First-principles data

When Ba2GeSbSe5 [Cmc21] is calculated with DFT-HSE06, the calculated bandgap is 0.0 eV.